Calculated properties

SrY2P (strontium yttrium phosphide) [R-3m], keeping the CaY2P lattice by DFT (PBEsol) => resistivity from phonons at 300 K (in the basal plane) 52.80 μΩ cm, resistivity from phonons at 300 K (along c) 101.4 μΩ cm, electron-phonon coupling constant λ 0.325, electrons' mean free path at 300 K 4.130 nm
Nb2C (niobium carbide) [P-31m], keeping the W2C lattice by DFT (r2SCAN) => resistivity from phonons at 300 K (in the basal plane) 30.56 μΩ cm, resistivity from phonons at 300 K (along c) 22.30 μΩ cm, electron-phonon coupling constant λ 0.298, electrons' mean free path at 300 K 7.360 nm [expt.: unstrained Nb2C (hcp, P63/mmc): resistivity 65 μΩ cm (298 K)]
PdAuZn [I4mm] by DFT (r2SCAN) => resistivity from phonons at 300 K (in the basal plane) 6.457 μΩ cm, resistivity from phonons at 300 K (along c) 5.304 μΩ cm, electron-phonon coupling constant λ 0.250, electrons' mean free path at 300 K 19.07 nm
Mg3Y3AgSi2 (magnesium yttrium silver silicide) [P-62m] by DFT (PBEsol) (remark: doubtful) => resistivity from phonons at 300 K (in the basal plane) 111.3 μΩ cm, resistivity from phonons at 300 K (along c) 25.84 μΩ cm, electron-phonon coupling constant λ 0.156, electrons' mean free path at 300 K 10.85 nm
ScTiIr [P-62m] by DFT (r2SCAN) (remark: doubtful) => resistivity from phonons at 300 K (in the basal plane) 279.4 μΩ cm, resistivity from phonons at 300 K (along c) 109.7 μΩ cm, electron-phonon coupling constant λ 1.015, electrons' mean free path at 300 K 1.204 nm
TiMoSb (titanium molybdenum antimonide) [I4mm] by DFT (PBEsol) => resistivity from phonons at 300 K (in the basal plane) 60.79 μΩ cm, resistivity from phonons at 300 K (along c) 34.18 μΩ cm, electron-phonon coupling constant λ 0.963, electrons' mean free path at 300 K 2.387 nm
Hf-Zr-Al compound Hf2Zr2Al3 [P6/mmm] by DFT (r2SCAN) => resistivity from phonons at 300 K (in the basal plane) 32.10 μΩ cm, resistivity from phonons at 300 K (along c) 18.34 μΩ cm, electron-phonon coupling constant λ 0.278, electrons' mean free path at 300 K 7.730 nm
LuTiGe (lutetium titanium germanide) [P4/nmm] by DFT (PBEsol) => resistivity from phonons at 300 K (in the basal plane) 36.52 μΩ cm, resistivity from phonons at 300 K (along c) 116.3 μΩ cm, electron-phonon coupling constant λ 0.297, electrons' mean free path at 300 K 4.176 nm